Simulation summary

crystal	system	functional	remark	Ga 2p binding energy relative to the average for gallium in the defect-free film [eV]
a-InGaZnO4 obtained at a quenching rate of 270 K ps⁻¹	Ga atom (neighbours O at 1.88, 1.88, 1.98 and 1.99 Å; H at 1.80 Å; nearest metal In at 2.99 Å; 1.8 Å from the defect) at an O vacancy holding one H (charge +1; as H on metal; the missing O was bonded to 1 In, 1 Ga and 1 Zn; nearest metals Ga at 2.0 Å, In at 2.1 Å, Zn at 2.7 Å, In at 3.1 Å and Ga at 3.4 Å)	r²SCAN ΔSCF	not checked against measurements; a learned potential made the glass; without the cell's charged background, about 0.2 eV higher per unit of positive charge	0.02